Calculated properties

The (110) facet of Hf2Y2O7 pyrochlore (half a plane of O termination above half a plane of YHf, half a plane of O and YHfO3, from the bulk band edges) was studied in r2SCAN, where its ionization potential equals 5.9 eV.